First-principles data

[HSE06 on r2SCAN geometries] a-Ga-Zn-O (cation ratio Ga:Zn = 2:1), Ga atom (bonded to 4 O and 1 H; to 5 O without the defect; 1.76 Å from the defect) at an O vacancy holding two H (charge +2; as one H on metal and a hydroxyl; the missing O was bonded to 2 Ga and 2 Zn; nearest metals Ga at 1.9 Å, Zn at 1.9 Å, Ga at 2.4 Å, Zn at 2.5 Å and Zn at 3.3 Å) (remark: such values missed their lab check; a learned potential made the glass; the sign means little, as η is near 1): ⁷¹Ga QCC (C_Q) = -18.2 MHz
[HSE06 on r2SCAN geometries] a-Ga-Zn-O (cation ratio Ga:Zn = 5:1), Ga atom (bonded to 5 O; 3.99 Å from the defect) at interstitial H (charge -1; as a hydroxyl; nearest metals Ga at 2.4 Å, Ga at 2.5 Å, Ga at 2.9 Å, Ga at 3.0 Å and Ga at 3.2 Å) (remark: such values missed their lab check; a learned potential made the glass; metals trap two of the electrons; includes a lasting rearrangement of the glass): ⁷¹Ga QCC (C_Q) = -17.5 MHz
[r2SCAN with semicore states] a-In-Ga-O (cation ratio In:Ga = 1:5), Ga atom (bonded to 5 O at 1.83 to 2.12 Å), sample 3, generated by quenching, no defect introduced (remark: such values missed their lab check; a learned potential made the glass): ⁷¹Ga QCC (C_Q) = -25.5 MHz
[DFT-r2SCAN] amorphous In-Ga oxide (In:Ga = 1:2), Ga atom (bonded to 4 O; to 5 O without the defect; 2.92 Å from the defect) at an O vacancy (charge 0; the missing O was bonded to 3 Ga; nearest metals Ga at 1.5 Å, In at 2.2 Å, Ga at 2.8 Å, Ga at 2.9 Å and Ga at 3.4 Å) (remark: such values missed their lab check; a learned potential made the glass): ⁷¹Ga QCC (C_Q) = -26.1 MHz, ηQ = 0.89